C22H14N2 in P21/c, No. 14, at p = 4.5 GPa
functional: HSE06+D3(BJ)
lowest optical phonon at the zone centre (negative if imaginary): 58.99 cm⁻¹

La4Y2Si3Se3 in C2/m, No. 12
functional: PET-OMat-S (machine-learned potential)
lowest optical phonon at the zone centre (negative if imaginary): 88.58 cm⁻¹

KScTe4 in P4/nbm, No. 125
functional: PET-OMat-S (machine-learned potential)
lowest optical phonon at the zone centre (negative if imaginary): 45.16 cm⁻¹

U3Fe2NiAl3 in P-62m, No. 189
functional: PBEsol
remark: doubtful
lowest optical phonon at the zone centre (negative if imaginary): -71.60 cm⁻¹

Pt4CoAl5 in P4/mmm, No. 123
functional: PBEsol
lowest optical phonon at the zone centre (negative if imaginary): 44.47 cm⁻¹

TaGeBi in P4/nmm, No. 129
functional: PET-OMat-S (machine-learned potential)
lowest optical phonon at the zone centre (negative if imaginary): 78.59 cm⁻¹

Ru2Pt7 in P-31m
functional: SevenNet-0 (machine-learned potential)
lowest optical phonon at the zone centre (negative if imaginary): -100.2 cm⁻¹

FeCo3Si2 in C2/m, No. 12
functional: MACE-MPA-0 (machine-learned potential)
remark: doubtful
lowest optical phonon at the zone centre (negative if imaginary): 140.7 cm⁻¹

Ag2CuIn2 in I4/mmm, No. 139
functional: PBEsol
lowest optical phonon at the zone centre (negative if imaginary): 44.48 cm⁻¹

C4H8N10O8 in P-1, No. 2
functional: rVV10
lowest optical phonon at the zone centre (negative if imaginary): 49.67 cm⁻¹

BAl3P3As in P3m1, No. 156
functional: GFN1-xTB (tight binding)
lowest optical phonon at the zone centre (negative if imaginary): 55.84 cm⁻¹

Pb2ScO3F in P4/nmm, No. 129
functional: SevenNet-l3i5 (machine-learned potential)
lowest optical phonon at the zone centre (negative if imaginary): -119.7 cm⁻¹